PBEsol on HSE06 geometries gives a Ti substitutional on In complexed with a Mg substitutional on In (Ti_In–Mg_In) in cubic In₂O₃ (charge +1, spin 1/2, on the In site with 6 O at a mean 2.18 Å and the In site with 6 O at a mean 2.19 Å, about C1 symmetry) (remark: a lower, rearranged state exists) a sum of In atomic spin populations of 0.00 electrons, a sum of Mg atomic spin populations of 0.00 electrons, a sum of O atomic spin populations of 1.04 electrons and a sum of Ti atomic spin populations of -0.04 electrons.